Calculated properties

Task: estimate the AM05 result for B2 CoAl (Pm-3m) (+1% biaxial strain in the (110) plane) (remark: without LO-TO splitting).
Answer: highest zone-center phonon 348 cm⁻¹

Task: estimate the DFT-PBEsol result for Al2PAs (R3m).
Answer: electron effective mass 0.31 electron masses

Task: estimate the SevenNet-l3i5 (machine-learned potential) result for GaAl5N6 (P31m).
Answer: shear modulus (Hill average) 111.3 GPa, Young's modulus (Hill average) 279.7 GPa, elastic constant C11 352.0 GPa, elastic constant C12 132.3 GPa, elastic constant C13 100.3 GPa and elastic constant C33 358.1 GPa

Task: estimate the DFT-PBE result for tetragonal La$_{3}$RuAl$_{2}$O$_{9}$ (P4/mmm) (remark: doubtful: it includes the strain energy of another functional's geometry).
Answer: formation energy -2.77 eV per atom

Task: estimate the PET-OMat-S (machine-learned potential) result for monoclinic GeHf$_{2}$N$_{4}$ (Pm) (remark: without LO-TO splitting).
Answer: highest zone-center phonon 859 cm⁻¹

Task: estimate the DFT (r2SCAN) result for hexagonal Zr$_{3}$NbN$_{4}$ (P$\bar{6}$m2).
Answer: density 7.511 g/cm³, mean distance to the nearest neighbour 2.254 Å, lattice constant a 3.127 Å, lattice constant c 11.03 Å and mean distance from the Nb site to its 6 nearest neighbours 2.233 Å

Q: What does DFT (LDA) give for tetragonal Pt$_{3}$Fe$_{5}$ (P4mm) (at 12 GPa)?
A: The calculated band gap is 0.00 eV.

Task: estimate the DFT-PBE result for monoclinic LuNbO$_{4}$ (P2$_{1}$).
Answer: calculated band gap 2.74 eV

Q: What does MS2 give for a sheet of SnSSe (remark: doubtful)?
A: The ionization energy is 6.28 eV.

Task: estimate the MACE-MPA-0 (machine-learned potential) result for tetragonal Fe$_{3}$Co$_{2}$Pt (P4/mmm).
Answer: lowest optical phonon at the zone centre (negative if imaginary) 85.47 cm⁻¹

Q: What does PBE+U give for monoclinic Ba$_{3}$HgCrO$_{6}$ (C2/c)?
A: The magnetic moment is 0.18 μB per atom.

Q: What does PBE+D3(BJ) give for hexagonal WReSe$_{4}$ (P$\bar{6}$m2) (at 1 GPa)?
A: The density of states within about 0.2 eV of the Fermi level is 0.545 states/eV per atom and the largest spin moment on one atom is 0.000 μB.

Task: estimate the DFT-PBEsol result for monoclinic Sc$_{2}$AlGaO$_{6}$ (Cm) (at 8 GPa) (remark: doubtful).
Answer: hole mass (harmonic mean over directions) 1.466 m_e

Q: What does PET-OMAD-S (machine-learned potential) give for Ta2MoS8 (Cmmm)?
A: The volume is 24.7 Å³ per atom.

Task: estimate the WC result for Bi2RuAlO6 (R-3).
Answer: calculated band gap 0.00 eV

Task: estimate the DFT-PBEsol result for rhombohedral Li$_{3}$VNi$_{3}$O$_{8}$ (R$\bar{3}$m).
Answer: density of states within about 0.4 eV of the Fermi level 0.435 states/eV per atom, spin polarisation near the Fermi level 74.22 % and largest spin moment on one atom 0.926 μB